Simulation summary

| Crystal | Symmetry | Case | experiment | Functional | Remark | Result |
|---|---|---|---|---|---|---|
| Al5PAs3Sb | R3m | - | - | PET-MAD-S 1.6 (machine-learned potential) | - | formation energy -0.5 eV per atom |
| WSiC2 | R3m | (11-20) surface, 6.2 Å film | - | PBEsol | - | electron affinity 4.8 eV |
| Ba6SnSiO10 | I-42m, no. 121 | - | - | PBEsol | doubtful: the cell and its end members may not have kept one structure | energy of mixing from Ba3SiO5 and Ba3SnO5 in the I4/mcm structure 19.27 meV/atom |
| Hf2TiC3 | Cmmm, no. 65 | (010) slab, 6.8 Å film | - | PET-MAD-S 1.6 (machine-learned potential) | - | surface energy 2.0 J/m² |
| Li3Ag2 | P4/mmm, no. 123 | (110) slab, 8.9 Å film | - | r2SCAN | doubtful: it includes the strain energy of another functional's geometry | surface energy 0.6 J/m² |
| HfZr2N3 | Immm | (010) surface, 6.8 Å film | - | LDA | - | density of states within about 0.2 eV of the Fermi level 0.342 states/eV per atom |
| Pb3CdTe4 | R-3m, no. 166 | Cu-for-Cd substitution (Cu_{Cd}), 1 in 4 | - | PBEsol | - | lattice constant a 4.443 Å; lattice constant c 43.59 Å; mean distance from the doped site to its 6 nearest neighbours 2.862 Å; change in volume per atom -1.980 % |
| paraelectric SbSI | - | neutral Sb-on-S antisite defect (Sb_{S}), 24-atom cell | - | r²SCAN+rVV10 | - | net spin moment of the cell 1 μB; largest spin moment on one atom 0.163 μB |
| Pb6SeSTe4 | Cmmm, no. 65 | - | - | MACE-MPA-0 (machine-learned potential) | doubtful: the cell and its end members may not have kept one structure | energy of mixing from Pb3SeTe2 and Pb3STe2 in the I4/mmm structure 0.365 meV/atom |
| MgZnO2 | I41/amd, no. 141 | (001) slab, 10.6 Å film | - | PBE | - | ionization energy 4.5 eV |
| PtCo3 | Cmmm, no. 65 | - | - | optB86b-vdW | - | density of states within about 0.4 eV of the Fermi level 1.187 states/eV per atom; spin polarisation near the Fermi level -58.75 %; largest spin moment on one atom 1.773 μB |
| W2Mo2S7Se | P3m1 | neutral Mo vacancy (site 1 of 2), 36-atom cell | - | r²SCAN+D3(BJ) | doubtful: the moment doesn't fit the electron count, so bands are partly filled on this k-mesh | net spin moment of the cell 1.001 μB; largest spin moment on one atom 0.128 μB |
| Ti2Sn2S7Se | P3m1, no. 156 | Ta-for-Sn substitution (Ta_{Sn}) (site 2 of 2), 1 in 6 | - | PBE+D3(BJ) | - | lattice constant a 3.538 Å; lattice constant c 23.10 Å; mean distance from the doped site to its 6 nearest neighbours 2.455 Å; change in volume per atom -0.392 % |
| BiSbSTe2 | R3m, no. 160 | nanosheet, 1 layer | - | r²SCAN+D3(BJ) | - | hole mass (harmonic mean over directions) 0.283 m_e |
| Ge2STe | Cm, no. 8 | (010) slab, 16.1 Å film | - | PBE | - | mean distance to the nearest neighbour 2.532 Å; distance between the film's outermost nuclei 14.58 Å; shortest distance between two atoms 2.343 Å |
| stishovite (SiO2) | P42/mnm | (001) surface, 4.0 Å film | SiO2 (phase not stated): mean surface energy 0.287 J/m² (surface free energy in vacuo) | PBEsol | - | surface energy 3.2 J/m² |